Calculated properties

| crystal | space group | case | method | remark | result |
|---|---|---|---|---|---|
| clean surface of HfO₂ in the amorphous phase | - | surface O atom (bonded to H and 2 Hf; 0.4 Å below the adsorbate-free surface's top heavy atom) beside reacted MeOH (split into CH3O (on Hf) and H (on O)), 0.84 nm⁻² coverage | r2SCAN ΔSCF on r2SCAN+rVV10 geometries | its lab check passed, but had no case like this; one small patch, and a learned potential made the glass; other products may be lower | binding energy Eb of the oxygen 1s level with respect to the vacuum level of the surface without adsorbates (calibrated to one measured line) 537.28 eV; O 1s core-level shift with respect to the substrate line 1.67 eV; initial-state O 1s chemical shift referenced to the substrate signal 0.56 eV; final-state relaxation term in BE(O 1s) − BE(substrate O 1s) 1.11 eV |
| ZnTe | F-43m | Sn on Zn's site, neutral, Sn relaxed off the site, like an interstitial beside a vacancy, 1e20 defects/cm³ | PBEsol (partly with r2SCAN force constants) + T-matrix and Boltzmann transport | the same calculation in r2SCAN missed its lab check | average inverse phonon lifetime due to defects at 0.5 THz 0.46 ns⁻¹; average inverse phonon lifetime due to defects at 1 THz 29 ns⁻¹; average inverse phonon lifetime due to defects at 1.5 THz 73 ns⁻¹; average inverse phonon lifetime due to defects at 2 THz 67 ns⁻¹ |
| the gas-phase protolysis SnHCl + H2 → SnH2 + HCl | - | - | transition-state theory with Eckart tunneling on CCSD(T)//ωB97X-D3(BJ) | the same calculation in ωB97M-V missed its lab check on rates; its basis overbinds saddles with such heavy atoms, so the barrier is probably too low | common logarithm of the high-pressure limiting rate coefficient in cm³ molecule⁻¹ s⁻¹ at 100 °C -27.8; common logarithm of the high-pressure limiting rate coefficient in cm³ molecule⁻¹ s⁻¹ at 200 °C -24.4; common logarithm of the high-pressure limiting rate coefficient in cm³ molecule⁻¹ s⁻¹ at 300 °C -22.1; common logarithm of the high-pressure limiting rate coefficient in cm³ molecule⁻¹ s⁻¹ at 400 °C -20.6 |
| aqueous cleavage of the Zn-O bond of Zn(OH)(H2O)2-OGa(OH)2(H2O) (a cluster model of an oxide of In, Ga, Zn or Sn, such as IGZO or ITO) by H2O2 (keeping its O-O bond) | - | with 3 extra explicit water molecules and 1 M etchant, route where the new group first attaches to the metal | PBE0-D3(BJ)/SMD//B3LYP-D4 | this method missed its lab check; the metal has fewer neighbors than in many solids, so may react far more easily than its film; the metal may hold too few waters; ωB97M-V's barriers on metals are below measured ones; forms with a further bridge, which can be much lower, were left out | Gibbs free energy barrier at 25 °C (largest rise from the reactants or any preceding minimum) 12.0 kJ mol⁻¹; log10(k_Eyring/s⁻¹) per bond at 25 °C with 1 mol/L etchant 10.7 |
| single W adatom on Ta(110) with Pt in a quarter of its top layer | - | - | transition-state theory on PBEsol with r2SCAN+rVV10's prefactor | not checked against measurements; the added element's arrangement is assumed; the prefactor is assumed, and may be tenfold off | exchange rate per path with a surface atom at 25 °C 1.4e-08 s⁻¹; exchange rate per path with a surface atom at 100 °C 0.00018 s⁻¹; exchange rate per path with a surface atom at 250 °C 8.9 s⁻¹; exchange rate per path with a surface atom at 400 °C 3600 s⁻¹ |
| trigonal niobium subnitride | P3̄1m, No. 162 | substitutional Be on the Nb site | r2SCAN | - | Be Bader charge 1.10 e; μ(Be) 0 Bohr magnetons; V_rel -3.3 Å³; shortest Be-N interatomic distance 1.73 Å |
| AlN | F-43m | cleavage on the (111) plane, cut between atomic planes 1.89 Å apart, with Al outermost on one side and N on the other | r2SCAN | on a k-mesh that may miss the band edges | calculated band-gap energy at an unrelaxed cleavage opening of 1.4 Å 0.16 eV; calculated band-gap energy at an unrelaxed cleavage opening of 1.9 Å 0.00 eV; calculated band-gap energy at an unrelaxed cleavage opening of 2.6 Å 0.00 eV; calculated band-gap energy at an unrelaxed cleavage opening of 3.6 Å 0.00 eV |
| cubic zinc monoselenide | - | substitutional Pb on the Zn site, total magnetic moment 0 μB for q = +2 and 1 μB for q = +1 | DD-r2SCAN + one-dimensional multiphonon theory with HSE06 coupling | other routes probably dominate; such values missed their lab check badly, and real capture can be far faster | hole capture cross section by direct multiphonon emission at 300 K for the defect in charge state +1 1e-20 cm² |
| diffusion of the interstitial O along the Σ3 (112)[1-10] symmetric tilt grain boundary in fluorite CoSi2 | - | - | PBEsol | not checked against measurements | E_segr vs the same defect in bulk CoSi₂ (<0 = bound) -1.47 eV |
| reaction Si(SiH₃)(OH)₂-SiH₃ + F⁻ (Si-Si cleavage, aqueous, Si cluster model) | - | microsolvated by 2 extra waters, 1 mol/L etchant, associative route | r2SCAN-D4/SMD//B3LYP-D4 | this method missed its lab check | G(reactant complex) − G(separated reactants) at 25 °C -7.3 kJ mol⁻¹; activation free energy from the separated reactants to the first transition state (Si–F bond formation) at 25 °C 27.7 kJ mol⁻¹; free energy of intermediate 1 (adduct) at 25 °C with respect to the separated reactants 12.8 kJ mol⁻¹; G(TS2) − G(separated reactants) for the Si–Si bond-breaking step at 25 °C 25.2 kJ mol⁻¹; relative Gibbs energy ΔG of INT2 (bond cleaved, incoming group bound to the central atom, 25 °C, separated reactants as zero) 2.5 kJ mol⁻¹; free energy of the third activated complex (H transfer) relative to the sum of the individual reactant free energies at 25 °C -2.2 kJ mol⁻¹ |
| monoclinic ZrO₂(001) fluorinated with 7.5 bridging F/nm² | - | recoil ejection of ZrF2 from the surface, Zr at z_top − 1.14 Å (z_top = highest atom), ZrF₂ kicked as one unit along the outward normal with its shared ligands, bonded to the surface via 4 Zr-O and 2 F-Zr, A = 1.07 nm², T = 0 K, 13.88 eV recoil, single trajectory, fragment = kicked atoms + ligands that went with them − any that came off | r2SCAN molecular dynamics | - | rise of the departing fragment at a time of 134.03 fs 3.54 Å; rise of the departing fragment at a time of 167.03 fs 4.03 Å; rise of the departing fragment at a time of 203.03 fs 4.50 Å; rise of the departing fragment at a time of 242.03 fs 5.02 Å |
| SiF₄ + SiF₂ → SiF₃SiF₃ (insertion, gas phase) | - | - | transition-state theory with Eckart tunneling on r2SCAN-D4//ωB97X-D3(BJ) | the same calculation in ωB97M-V missed its lab check on rates; may be far slower at low pressure | common logarithm of the high-pressure limiting rate coefficient in cm³ molecule⁻¹ s⁻¹ at 100 °C -22.4; common logarithm of the high-pressure limiting rate coefficient in cm³ molecule⁻¹ s⁻¹ at 200 °C -20.6; common logarithm of the high-pressure limiting rate coefficient in cm³ molecule⁻¹ s⁻¹ at 300 °C -19.3; common logarithm of the high-pressure limiting rate coefficient in cm³ molecule⁻¹ s⁻¹ at 400 °C -18.4 |